Simulation summary

Calculations on O vacancy near the amorphous SiO2/amorphous InGaZnO4 interface (model 2) (d_int = 0.5 Å (in a-InGaZnO4, from interface #1)) with TASK (remark: one site in one model; shallow levels aren't counted; includes a wider rearrangement of the stack; a lower structure may be missing) yield a thermodynamically stable charge state for E_F at the a-InGaZnO4 CBM of -2 e.